First-principles data

## monoclinic Ce4N2Te2S (space group C2/m, #12)
r2SCAN results
N magnetic moment: -0.04 μ_B

## TiMnAs (space group Pnma)
r2SCAN results
Ti magnetic moment: -0.62 μ_B
Mn magnetic moment: 2.83 μ_B

## tetragonal Fe4Rh4Pd5 (space group I4/m, #87)
r2SCAN results
Fe magnetic moment: 3.42 μ_B
Rh magnetic moment: 0.95 μ_B

## monoclinic KAgAlF6 (space group C2, #5)
r2SCAN results
Ag magnetic moment: 0.58 μ_B

## tetragonal NiPd9Zn2 (space group P4/mmm, #123)
r2SCAN results
Ni magnetic moment: 1.01 μ_B

## ScFe5 (space group F-43m)
r2SCAN results
Sc magnetic moment: -0.55 μ_B

## Na2SrNpF8 (space group I-4m2)
r2SCAN+U results
Np magnetic moment: 2.65 μ_B

## orthorhombic ThFe5P3 (space group Pnma, #62)
r2SCAN results
Th magnetic moment: -0.14 μ_B

## monoclinic C10H12CuN6S2 (space group P2_1/c, #14)
r2SCAN+rVV10 results
Cu magnetic moment: 0.68 μ_B

## orthorhombic Ag3VF8 (space group C222, #21)
r2SCAN results
V magnetic moment: 0.27 μ_B

## tetragonal Ni12IrCu3 (space group P4/mmm, #123)
r2SCAN results
Ir magnetic moment: 0.79 μ_B

## triclinic Cr2MoSiO6 (space group P1, #1)
r2SCAN+U results
Mo magnetic moment: -1.61 μ_B

## monoclinic Tl2PbNpCl8 (space group P2/m, #10)
r2SCAN+rVV10 results
Np magnetic moment: 2.85 μ_B

## Cr2NiPt5 (space group Pbam)
r2SCAN results
Cr magnetic moment: 3.05 μ_B
Ni magnetic moment: -0.99 μ_B

## rhombohedral Cs2CuNi3F12 (space group R-3m, #166)
r2SCAN+U results
Cu magnetic moment: -1.18 μ_B
Ni magnetic moment: 1.50 μ_B

## VCo6Ga (space group P4/mmm)
r2SCAN results
V magnetic moment: -1.40 μ_B
Ga magnetic moment: -0.05 μ_B

## orthorhombic NbCoAs (space group Pnma, #62)
r2SCAN results
Nb magnetic moment: 0.04 μ_B
Co magnetic moment: 0.84 μ_B

## orthorhombic CaCuPu2O8 (space group Cmmm, #65)
r2SCAN results
Cu magnetic moment: -0.69 μ_B
Pu magnetic moment: 1.90 μ_B

## trigonal CuMn2O6 (space group P-31m, #162)
r2SCAN+U results
Cu magnetic moment: -0.97 μ_B
Mn magnetic moment: 2.52 μ_B
O magnetic moment: -0.29 μ_B

## hexagonal CuAuO2 (space group P6_3/mmc, #194)
r2SCAN results
Cu magnetic moment: 0.90 μ_B
Au magnetic moment: 0.04 μ_B
O magnetic moment: 0.36 μ_B

## tetragonal YSc3Ru2 (space group P4/mmm, #123)
r2SCAN results
Y magnetic moment: 0.09 μ_B

## monoclinic RaCmCl5 (space group C2/c, #15)
r2SCAN+rVV10 results
μCm: 6.72 μ_B

## rhombohedral Hf3MnCo8 (space group R3m, #160)
r2SCAN results
Mn magnetic moment: 3.78 μ_B

## CsHg2PuCl8 (space group P-1)
r2SCAN+rVV10 results
Pu magnetic moment: 4.67 μ_B

## YbCu3Mn4O12 (space group Im-3)
r2SCAN+U results
Yb magnetic moment: -0.77 μ_B
Mn magnetic moment: 2.85 μ_B

## hexagonal Y6FeTe2 (space group P-62m, #189)
r2SCAN+rVV10 results
Fe magnetic moment: 2.60 μ_B

## PbCr3(BO3)4 (space group R32)
r2SCAN+U results
Pb magnetic moment: -0.11 μ_B
Cr magnetic moment: 2.36 μ_B

## C11H17CoNO7S2 (space group C2/c)
r2SCAN+rVV10 results
N magnetic moment: 0.04 μ_B
Co magnetic moment: 2.53 μ_B

## Lu2Co(SO4)2(TeO3)2 (space group P-1)
r2SCAN+U results
Co magnetic moment: 2.61 μ_B

## hexagonal VW3Se8 (space group P-6m2, #187)
r2SCAN+rVV10 results
V magnetic moment: 1.02 μ_B

## monoclinic KGdP4O12 (space group C2/c, #15)
r2SCAN results
Gd magnetic moment: 6.89 μ_B

## tetragonal Ca5MgGa2 (space group I4/mcm, #140)
r2SCAN results
Mg magnetic moment: 0.07 μ_B